{"compound": "a-InZnO (In:Zn = 2:1)", "system": "In atom (bonded to 6 O; 2.95 Å from the defect) at interstitial H (charge -1; as a hydroxyl; nearest metals Zn at 2.4 Å, Zn at 2.5 Å, Zn at 2.5 Å, Zn at 2.6 Å and In at 3.0 Å)", "method": "HSE06 on r2SCAN geometries", "remark": "such values missed their lab check, which had only other elements; a learned potential made the glass; it may ionize in a larger cell; metals trap two of the electrons, and in HSE06 such forms are almost never as stable as charge +1", "nuclear quadrupole interaction constant C_Q(¹¹⁵In) [MHz]": -273}
{"compound": "a-InZnO (In:Zn = 5:1)", "system": "In atom (bonded to 5 O; 2.82 Å from the defect) at an O vacancy with one H 2.8 Å away (charge -1; as H on metal; the missing O was bonded to 3 In; the metals nearest to the vacant site are In at 1.5 Å, In at 1.9 Å, In at 2.3 Å, In at 2.8 Å and In at 3.4 Å)", "method": "DFT-r2SCAN", "remark": "such values missed their lab check, which had only other elements; a learned potential made the glass; metals trap two of the electrons, and in HSE06 such forms are almost never as stable as charge +1", "nuclear quadrupole interaction constant C_Q(¹¹⁵In) [MHz]": 229, "EFG asymmetry parameter η": 0.61}
{"compound": "a-InGaO (In:Ga = 2:1)", "system": "In atom (with a share of the trapped electrons; neighbours O at 2.12, 2.25, 2.27 and 2.29 Å; nearest metal Ga at 2.75 Å; 1.97 Å from the defect) at an O vacancy holding one H (charge -1; as H on metal; the missing O was bonded to 2 In and 1 Ga; nearest metals Ga at 1.5 Å, In at 2.0 Å, In at 2.6 Å, In at 3.2 Å and Ga at 3.2 Å)", "method": "HSE06 on r2SCAN geometries", "remark": "such values missed their lab check, which had only other elements; a learned potential made the glass; it may ionize in a larger cell; metals trap two of the electrons, and in HSE06 such forms are almost never as stable as charge +1", "nuclear quadrupole interaction constant C_Q(¹¹⁵In) [MHz]": -138, "EFG asymmetry parameter η": 0.37}
{"compound": "a-InZnO (In:Zn = 1:5)", "system": "In atom (bonded to 5 O; 3.95 Å from the defect) at an O vacancy (charge 0; the missing O was bonded to 1 In and 3 Zn; nearest metals Zn at 1.5 Å, Zn at 2.0 Å, Zn at 2.4 Å, In at 2.5 Å and Zn at 3.1 Å)", "method": "HSE06 on r2SCAN geometries", "remark": "such values missed their lab check, which had only other elements; a learned potential made the glass", "nuclear quadrupole interaction constant C_Q(¹¹⁵In) [MHz]": -152}
{"compound": "a-In–Ga–Zn–O with cation ratio In:Ga:Zn = 2:1:3", "system": "In atom (bonded to 6 O; 2.76 Å from the defect) at an O vacancy (charge +2; the missing O was bonded to 2 In and 1 Zn; nearest metals Zn at 2.1 Å, In at 2.4 Å, In at 2.8 Å, Zn at 3.1 Å and Zn at 3.1 Å)", "method": "LAK on r2SCAN geometries", "remark": "such values missed their lab check, which had only other elements; a learned potential made the glass; includes a lasting rearrangement of the glass", "nuclear quadrupole interaction constant C_Q(¹¹⁵In) [MHz]": 327}
{"compound": "am-In2O3", "system": "In atom (bonded to 6 O; 3.56 Å from the defect) at an O vacancy with one H 2.8 Å away (charge -1; as H on metal; the missing O was bonded to 4 In; the metals nearest to the vacant site are In at 1.8 Å, In at 2.1 Å, In at 2.1 Å, In at 2.6 Å and In at 3.7 Å)", "method": "LAK on r2SCAN geometries", "remark": "such values missed their lab check, which had only other elements; a learned potential made the glass; it may ionize in a larger cell; metals trap two of the electrons, and in HSE06 such forms are almost never as stable as charge +1; the sign means little, as η is near 1", "nuclear quadrupole interaction constant C_Q(¹¹⁵In) [MHz]": 129}
{"compound": "a-InGaO (In:Ga = 3:1)", "system": "In atom (with a share of the trapped electrons; neighbours O at 2.06, 2.08, 2.20 and 2.24 Å; nearest metal In at 3.01 Å; 1.96 Å from the defect) at an O vacancy (charge 0; the missing O was bonded to 3 In and 1 Ga; nearest metals In at 1.7 Å, In at 2.0 Å, Ga at 2.4 Å, In at 2.7 Å and In at 3.6 Å)", "method": "LAK on r2SCAN geometries", "remark": "such values missed their lab check, which had only other elements; a learned potential made the glass; the sign means little, as η is near 1", "nuclear quadrupole interaction constant C_Q(¹¹⁵In) [MHz]": 200, "EFG asymmetry parameter η": 0.76}
{"compound": "a-InGaO (In:Ga = 1:1)", "system": "In atom (bonded to 4 O and 1 H; to 5 O without the defect; 2.03 Å from the defect) at an O vacancy with one H 4.3 Å away (charge -1; as H on metal; the missing O was bonded to 1 In and 2 Ga; the metals nearest to the vacant site are Ga at 1.6 Å, Ga at 1.7 Å, In at 1.8 Å, Ga at 2.7 Å and Ga at 4.2 Å)", "method": "HSE06 on r2SCAN geometries", "remark": "such values missed their lab check, which had only other elements; a learned potential made the glass; metals trap two of the electrons, and in HSE06 such forms are almost never as stable as charge +1; the sign means little, as η is near 1", "nuclear quadrupole interaction constant C_Q(¹¹⁵In) [MHz]": 113}
{"compound": "a-In–Ga–Zn–O with cation ratio In:Ga:Zn = 4:1:1", "system": "In atom (bonded to 6 O; 3.83 Å from the defect) at an O vacancy (charge +2; the missing O was bonded to 3 In and 2 Zn; nearest metals In at 2.3 Å, Zn at 2.5 Å, In at 2.5 Å, Zn at 2.5 Å and In at 2.6 Å)", "method": "LAK on r2SCAN geometries", "remark": "such values missed their lab check, which had only other elements; a learned potential made the glass; includes a lasting rearrangement of the glass; the sign means little, as η is near 1", "nuclear quadrupole interaction constant C_Q(¹¹⁵In) [MHz]": 151}
{"compound": "amorphous In-Ga-Zn oxide (In:Ga:Zn = 10:1:1)", "system": "In atom (with a share of the trapped electrons; neighbours O at 2.09, 2.12, 2.12 and 2.20 Å; nearest metal Ga at 2.81 Å; 2.05 Å from the defect) at an O vacancy with one H 2.5 Å away (charge -1; as H on metal; the missing O was bonded to 3 In and 1 Ga; the metals nearest to the vacant site are Ga at 1.6 Å, In at 2.1 Å, In at 2.2 Å, In at 2.4 Å and In at 3.6 Å)", "method": "DFT-r2SCAN", "remark": "such values missed their lab check, which had only other elements; a learned potential made the glass; the structure isn't a minimum in HSE06; metals trap two of the electrons, and in HSE06 such forms are almost never as stable as charge +1", "nuclear quadrupole interaction constant C_Q(¹¹⁵In) [MHz]": 209, "EFG asymmetry parameter η": 0.15}
{"compound": "a-In–Ga–Zn–O with cation ratio In:Ga:Zn = 2:1:2", "system": "In atom (bonded to 5 O; 2.98 Å from the defect) at interstitial H (charge -1; as a hydroxyl; nearest metals In at 2.6 Å, In at 2.7 Å, Ga at 2.7 Å, In at 2.8 Å and In at 3.0 Å)", "method": "HSE06 on r2SCAN geometries", "remark": "such values missed their lab check, which had only other elements; a learned potential made the glass; it may ionize in a larger cell; metals trap two of the electrons, and in HSE06 such forms are almost never as stable as charge +1; includes a lasting rearrangement of the glass", "nuclear quadrupole interaction constant C_Q(¹¹⁵In) [MHz]": -173}
{"compound": "amorphous In-Ga-Zn oxide (In:Ga:Zn = 3:1:1)", "system": "In atom (bonded to 5 O and 1 H; to 6 O without the defect; 2.28 Å from the defect) at an O vacancy with one H 3.6 Å away (charge -1; as H on metal; the missing O was bonded to 3 In; the metals nearest to the vacant site are Ga at 1.7 Å, In at 1.7 Å, In at 2.3 Å, In at 3.1 Å and In at 3.1 Å)", "method": "HSE06 on r2SCAN geometries", "remark": "such values missed their lab check, which had only other elements; a learned potential made the glass; it may ionize in a larger cell; metals trap two of the electrons, and in HSE06 such forms are almost never as stable as charge +1", "nuclear quadrupole interaction constant C_Q(¹¹⁵In) [MHz]": -339}